Calculated properties

When C14 WFe2 is calculated with DFT-PBE, the magnetization M is 0.38 μ_B/atom.
Experimentally, CoMnO3 (R-3) has a saturation moment per atom of 0.144 μB (ilmenite, extrapolated to 0 K and infinite field). We ran PBE+U on CoMnO3 (R-3) and found that its magnetization M is 0.00 μ_B/atom.
When MgBeS2 (P3m1) is calculated with r²SCAN+rVV10, the magnetization M is 0.00 μ_B/atom.
We ran r²SCAN+rVV10 on MgNiFe2O6 (R-3) and found that its magnetization M is 0.00 μ_B/atom.
When BaBe5P4 (I-4m2) is calculated with DFT-r2SCAN, the magnetization M is 0.00 μ_B/atom.
We ran DFT-r2SCAN on NbRhSb (F-43m) and found that its magnetization M is 0.33 μ_B/atom.
We ran DFT (LDA) on BiHgS2Cl (P21/m) and found that its magnetization M is 0.00 μ_B/atom.
We ran DFT-HSE06 on terlinguaite (Hg2OCl) and found that its magnetization M is 0.00 μ_B/atom.
We ran DFT-r2SCAN on ScHfTi (Pmmn) and found that its magnetization M is 0.00 μ_B/atom.
We ran DFT-r2SCAN on Pr2FeAlO6 (I4/mmm) (remark: 4f moments left out) and found that its magnetization M is 0.00 μ_B/atom.
When K3BiS4 (I-43m) is calculated with DFT-PBE, the magnetization M is 0.00 μ_B/atom.
When EuOs4B4 (P42/n) is calculated with DFT-r2SCAN, the magnetization M is 0.64 μ_B/atom.
When Fe2F7 (Imma) is calculated with PBE+U, the magnetization M is 0.11 μ_B/atom.
When Rb5FeO4 (Pmn21) is calculated with DFT-r2SCAN, the magnetization M is 0.00 μ_B/atom.
We ran DFT-r2SCAN on Rb5K5Cd3O8 (Cm) and found that its magnetization M is 0.00 μ_B/atom.
When NaLi2BN2 (P-421m) is calculated with DFT-r2SCAN, the magnetization M is 0.00 μ_B/atom.